Computed values

Calculations on an O atom (bonded to 1 In, 1 Ga and 1 Zn; 3.03 Å from the defect) at interstitial H (charge -1; as a hydroxyl; nearest metals Ga at 2.4 Å, In at 2.6 Å, In at 2.8 Å, Ga at 2.8 Å and In at 2.8 Å) in low-density a-InGaZnO₄ (ρ = 5.53 g/cm³) with r²SCAN (remark: such values missed their lab check; a learned potential made the glass; the structure isn't a minimum in HSE06; metals trap two of the electrons, and in HSE06 such forms are almost never as stable as charge +1; includes a lasting rearrangement of the glass) yield a nuclear quadrupole coupling constant C_Q of ¹⁷O of 5.41 MHz and an asymmetry parameter η of the electric field gradient tensor of 0.27.
Calculations on an O atom (neighbours Ga at 1.88 Å (which has 4 O), In at 2.09 Å (6 O), In at 2.16 Å (5 O); 2.43 Å from the defect) at interstitial H (charge -1; as H on metal; nearest metals Ga at 1.6 Å, Ga at 2.4 Å, In at 2.4 Å, Zn at 2.5 Å and Zn at 3.2 Å) in amorphous 1:1:2 indium-gallium-zinc oxide with r²SCAN (remark: such values missed their lab check; a learned potential made the glass; usually not the lowest form at this charge) yield a nuclear quadrupole coupling constant C_Q of ¹⁷O of 3.32 MHz and an asymmetry parameter η of the electric field gradient tensor of 0.41.
Calculations on an O atom (bonded to 1 In and 2 Ga; 3.93 Å from the defect) at an O vacancy holding one H (charge -1; as H on metal; the missing O was bonded to 1 In and 2 Ga; nearest metals Ga at 1.9 Å, In at 2.0 Å, Ga at 2.4 Å, Ga at 3.4 Å and Ga at 3.6 Å) in amorphous In-Ga oxide (In:Ga = 1:5) with r²SCAN (remark: such values missed their lab check; a learned potential made the glass; metals trap two of the electrons, and in HSE06 such forms are almost never as stable as charge +1) yield a nuclear quadrupole coupling constant C_Q of ¹⁷O of 4.62 MHz and an asymmetry parameter η of the electric field gradient tensor of 0.40.
With LAK on r2SCAN geometries, we obtain for an O atom (bonded to 1 In, 2 Ga and 1 Zn; 3.82 Å from the defect) at interstitial H (charge +1; as a hydroxyl; nearest metals Ga at 2.4 Å, Zn at 2.6 Å, In at 2.6 Å, Ga at 2.7 Å and Zn at 2.9 Å) in amorphous In-Ga-Zn oxide (In:Ga:Zn = 1:3:2) (remark: such values missed their lab check; a learned potential made the glass) a nuclear quadrupole coupling constant C_Q of ¹⁷O of -1.90 MHz.
Calculations on an O atom (bonded to 1 Ga and 3 Zn; to 1 In, 1 Ga and 2 Zn without the defect; 1.94 Å from the defect) at an O vacancy holding two H (charge +2; as one H on metal and a hydroxyl; the missing O was bonded to 1 In and 3 Zn; nearest metals Zn at 1.7 Å, Zn at 2.2 Å, Zn at 2.2 Å, In at 2.5 Å and Zn at 3.0 Å) in amorphous 2:1:3 indium-gallium-zinc oxide with r²SCAN (remark: such values missed their lab check; a learned potential made the glass) yield a nuclear quadrupole coupling constant C_Q of ¹⁷O of 2.18 MHz and an asymmetry parameter η of the electric field gradient tensor of 0.41.
Calculations on an O atom (bonded to 4 In; 2.70 Å from the defect) at interstitial H (charge -1; as a hydroxyl; nearest metals Zn at 2.5 Å, In at 2.6 Å, In at 2.7 Å, Zn at 2.8 Å and In at 2.8 Å) in amorphous InZnO_x (In/Zn = 1/1) with HSE06 on r2SCAN geometries (remark: such values missed their lab check; a learned potential made the glass; it may ionize in a larger cell; metals trap two of the electrons, and in HSE06 such forms are almost never as stable as charge +1; includes a lasting rearrangement of the glass) yield a nuclear quadrupole coupling constant C_Q of ¹⁷O of -3.08 MHz.
With r2SCAN with semicore states, we obtain for an O atom (bonded to 2 In and 2 Zn at 1.98 to 2.29 Å) in amorphous InZnO_x (In/Zn = 1/3) (defect-free, melt-quenched sample 4) (remark: such values missed their lab check; a learned potential made the glass) a nuclear quadrupole coupling constant C_Q of ¹⁷O of 2.99 MHz.
With r²SCAN, we obtain for an O atom (neighbours Zn at 1.96 Å (which has 4 O), Zn at 1.98 Å (4 O), In at 2.25 Å (5 O), In at 2.29 Å (6 O); 2.46 Å from the defect) at interstitial H (charge -1; as H on metal; nearest metals Zn at 1.6 Å, In at 2.1 Å, Ga at 2.7 Å, Zn at 2.8 Å and In at 3.2 Å) in amorphous 2:1:1 indium-gallium-zinc oxide (remark: such values missed their lab check; a learned potential made the glass; usually not the lowest form at this charge) a nuclear quadrupole coupling constant C_Q of ¹⁷O of 4.64 MHz and an asymmetry parameter η of the electric field gradient tensor of 0.77.
With r²SCAN, we obtain for an O atom (bonded to 3 Ga; 3.10 Å from the defect) at an O vacancy (charge 0; the missing O was bonded to 3 Ga; nearest metals Ga at 1.5 Å, Ga at 1.7 Å, Ga at 2.2 Å, Ga at 3.3 Å and Ga at 3.5 Å) in Ga₂O₃ in the amorphous state (remark: such values missed their lab check; a learned potential made the glass) a nuclear quadrupole coupling constant C_Q of ¹⁷O of 5.79 MHz and an asymmetry parameter η of the electric field gradient tensor of 0.77.
Calculations on an O atom (bonded to 1 In and 2 Ga at 1.83 to 2.14 Å) (the highest in coupling of 3 such) in amorphous 1:4:1 indium-gallium-zinc oxide (defect-free, melt-quenched sample 2) with LAK on r2SCAN geometries (remark: such values missed their lab check; a learned potential made the glass) yield a nuclear quadrupole coupling constant C_Q of ¹⁷O of 6.02 MHz.
With HSE06 on r2SCAN geometries, we obtain for an O atom (bonded to 1 In, 1 Ga and 1 Zn; 3.37 Å from the defect) at an O vacancy (charge +2; the missing O was bonded to 1 Ga and 3 Zn; nearest metals Zn at 1.8 Å, Zn at 2.3 Å, Zn at 2.3 Å, Ga at 2.3 Å and Ga at 3.2 Å) in amorphous 1:1:4 indium-gallium-zinc oxide (remark: such values missed their lab check; a learned potential made the glass; includes a lasting rearrangement of the glass) a nuclear quadrupole coupling constant C_Q of ¹⁷O of -3.35 MHz.
With HSE06 on r2SCAN geometries, we obtain for an O atom (bonded to 2 In and 1 Zn; 3.33 Å from the defect) at an O vacancy holding two H (charge +2; as one H on metal and a hydroxyl; the missing O was bonded to 3 In; nearest metals In at 1.8 Å, In at 2.5 Å, In at 2.7 Å, Zn at 3.3 Å and In at 3.5 Å) in amorphous 3:1:1 indium-gallium-zinc oxide (remark: such values missed their lab check; a learned potential made the glass) a nuclear quadrupole coupling constant C_Q of ¹⁷O of -4.90 MHz.
With HSE06 on r2SCAN geometries, we obtain for an O atom (bonded to 1 In and 2 Ga; to 2 In and 2 Ga without the defect; 1.99 Å from the defect) at an O vacancy holding one H (charge +1; as H on metal; the missing O was bonded to 1 In and 2 Ga; nearest metals Ga at 2.1 Å, Ga at 2.4 Å, In at 2.7 Å, Zn at 3.2 Å and Zn at 3.2 Å) in amorphous 2:1:2 indium-gallium-zinc oxide (remark: such values missed their lab check; a learned potential made the glass) a nuclear quadrupole coupling constant C_Q of ¹⁷O of 4.08 MHz.
Calculations on an O atom (neighbours Ga at 1.90 Å (which has 4 O), Zn at 1.96 Å (3 O), Zn at 2.03 Å (5 O), Zn at 2.07 Å (3 O); 2.93 Å from the defect) at an O vacancy (charge 0; the missing O was bonded to 1 Ga and 3 Zn; nearest metals Ga at 1.6 Å, Zn at 1.6 Å, Zn at 1.9 Å, Zn at 2.5 Å and Zn at 3.3 Å) in amorphous 1:3:6 indium-gallium-zinc oxide with HSE06 on r2SCAN geometries (remark: such values missed their lab check; a learned potential made the glass) yield a nuclear quadrupole coupling constant C_Q of ¹⁷O of 3.22 MHz and an asymmetry parameter η of the electric field gradient tensor of 0.73.
With HSE06 on r2SCAN geometries, we obtain for an O atom (bonded to 4 In; 3.88 Å from the defect) at an O vacancy (charge +2; the missing O was bonded to 3 In; nearest metals In at 2.4 Å, In at 2.6 Å, In at 2.8 Å, In at 3.8 Å and In at 3.9 Å) in In₂O₃ in the amorphous state (remark: such values missed their lab check; a learned potential made the glass) a nuclear quadrupole coupling constant C_Q of ¹⁷O of 2.40 MHz.
With LAK on r2SCAN geometries, we obtain for an O atom (bonded to 3 Ga; 3.16 Å from the defect) at an O vacancy holding one H (charge -1; as H on metal; the missing O was bonded to 2 Ga and 1 Zn; nearest metals Ga at 1.2 Å, Ga at 1.8 Å, Zn at 2.5 Å, Ga at 3.3 Å and Ga at 3.3 Å) in amorphous GaZnO_x (Ga/Zn = 5/1) (remark: such values missed their lab check; a learned potential made the glass; metals trap two of the electrons, and in HSE06 such forms are almost never as stable as charge +1) a nuclear quadrupole coupling constant C_Q of ¹⁷O of 3.19 MHz.
With HSE06 on r2SCAN geometries, we obtain for an O atom (bonded to 3 In; 3.03 Å from the defect) at interstitial H (charge +1; as a hydroxyl; nearest metals Ga at 2.4 Å, In at 2.7 Å, In at 2.7 Å, Ga at 2.9 Å and Ga at 3.1 Å) in amorphous In-Ga-Zn oxide (In:Ga:Zn = 4:1:1) (remark: such values missed their lab check; a learned potential made the glass) a nuclear quadrupole coupling constant C_Q of ¹⁷O of 5.04 MHz.
Calculations on an O atom (bonded to 2 In and 2 Zn at 1.93 to 2.29 Å) in amorphous 3:1:2 indium-gallium-zinc oxide (defect-free, melt-quenched sample 3) with LAK on r2SCAN geometries (remark: such values missed their lab check; a learned potential made the glass) yield a nuclear quadrupole coupling constant C_Q of ¹⁷O of -1.80 MHz.